First-principles data

Q: What does optB88-vdW give for CdSnSb2 (space group I-42d) (-1.5% biaxial strain in the (001) plane)?
A: The V/N is 36.4 Å^3/atom.

Q: What does GGA-PBEsol give for AlTaZrC (space group P-3m1)?
A: The V/N is 15.5 Å^3/atom.